crystal; space group; system; theory; remark; result
gaseous MoCl5(NHMe); -; name: pentachloro(methylamido)molybdenum; ωB97X-D3(BJ); -; largest Cl-Mo-N angle 170 degrees
r-TiO2 (rutile phase); -; epitaxial (111) film retaining 25% of the pseudomorphic strain on SnO2, space group C2/c, indexed on the ideal rutile cell with a ≤ b, monodomain, fixed strain, T = 0 K; DFT-LDA; "the same calculation in r2SCAN+rVV10 missed its lab check; its symmetry isn't settled; undoped rutile TiO2 comes out much too soft"; "permittivity between fields of ±1 MV/cm (normal to the film) 261; polarization induced by 1 MV/cm (normal to the film) 23.00 μC/cm²; energy density stored at 1 MV/cm (normal to the film) 9.30 J/cm³"
single Ag dopant replacing a host atom 4.4 Å under the Mo(110) surface; -; -; rev-vdW-DF2; -; "height of Ag above the clean surface's top atoms -4.37 Å; displacement of Ag from the lattice site 0.00 Å; distance from Ag to the nearest Mo 2.78 Å; Bader charge of Ag -0.59 e; largest displacement of a host atom 0.06 Å"
gaseous B(NMe2)2; -; name: bis(dimethylamido)boron; ωB97M-V//ωB97X-D3(BJ); not checked against measurements; "vertical ionization energy 6.40 eV; adiabatic ionization energy 4.81 eV"
In4AsP3; P-43m; interstitial B, an ordered alloy; r²SCAN+rVV10; may be far off, from a poor partition; "Bader charge of the B atom (defect charge +3) 0.34 e; Bader charge of the B atom (defect charge +1) -0.84 e; Bader charge of the B atom (defect charge 0) -0.29 e"
hydrogen-covered (11-20) surface of 4H-SiC; -; neutral Sn atom on Si's site, lateral cell size 1.07 nm²; r²SCAN+rVV10; -; "Hirshfeld charge of the Sn atom (in the top atomic layer) 0.47 e; Hirshfeld charge of the Sn atom (in the second atomic layer) 0.47 e; Hirshfeld charge of the Sn atom (in the third atomic layer) 0.46 e; Hirshfeld charge of the Sn atom (in the fourth atomic layer) 0.45 e; Hirshfeld charge of the Sn atom (in the fifth atomic layer) 0.45 e"
ScF3 (scandium fluoride); R-3c, No. 167; -; RPBE//rev-vdW-DF2; "not checked against measurements; has imaginary modes"; "harmonic free energy of formation at 200 °C (from solid Sc and F2 gas at 1 bar) -3.565 eV/atom; harmonic free energy of formation at 300 °C (from solid Sc and F2 gas at 1 bar) -3.506 eV/atom; harmonic free energy of formation at 400 °C (from solid Sc and F2 gas at 1 bar) -3.449 eV/atom"
amorphous TiO2 with 4.1 OH/nm²; -; reaction O-H* + RuO4 → O-RuO3(OH)*, slab cell with a surface area of 1.46 nm²; r²SCAN+rVV10; "not checked against measurements; one patch of a glass that a learned potential made"; reaction energy (from the separated reactants to the adsorbed products) 0.04 eV